First-principles data

According to r2SCAN+U, Li2CrCl4 [C2/c] has a density of 2.40 g/cc and an energy above the convex hull of competing phases of -1 meV per atom.

At the r2SCAN+U level, U8O19 [P6_3/mcm] shows a density of 8.94 g/cc and an energy above the convex hull of competing phases of 9 meV per atom. In the lab, U8O19 (monoclinic) shows a density of 11.34 g/cm³.

At the r2SCAN+U level, MnO2 (manganese dioxide) [R-3m] shows a density of 4.37 g/cc and an energy above the convex hull of competing phases of 52 meV per atom. Experiment gives MnO2 (pyrolusite (β), P42/mnm) a density of 5.06 g/cm³ (pure material).

According to rev-vdW-DF2, PI4Br [P-43m] has a density of 3.87 g/cc and an energy above the convex hull of competing phases of 13 meV per atom.

According to r2SCAN+U+rVV10, Zn3MnO4 [P3m1] has a density of 5.43 g/cc and an energy above the convex hull of competing phases of 14 meV per atom.

According to GGA-PBE, Lu2Ge2O7 [C2/m] has a density of 6.54 g/cc and a cohesion energy of 5.97 eV atom⁻¹.

According to r2SCAN+rVV10, NbTe2Br6 [P-1] has a density of 4.51 g/cc, an energy above the convex hull of competing phases of 26 meV per atom and a cohesion energy of 3.00 eV atom⁻¹.

According to r2SCAN+rVV10, haydeeite (Cu3Mg(OH)6Cl2) has a density of 3.39 g/cc, an energy above the convex hull of competing phases of -20 meV per atom and a cohesion energy of 3.90 eV atom⁻¹.